PBEsol ΔSCF on r2SCAN+rVV10 geometries predicts that an F atom (bonded to Xe, and to Ti of the surface) of intact adsorbed XeF2 on hydroxylated anatase TiO2(001), with 4.7 terminal OH per nm² (coverage 0.78 per nm²) (remark: its lab check passed, but had no case like this; the real surface's full reconstruction is left out; at best metastable, as a reacted form is lower; less sure, as electrons probably drifted into a level that the hole pulls down) has a binding energy Eb of the fluorine 1s level with respect to the vacuum level of the surface without adsorbates (calibrated to one measured line) of 690.64 eV.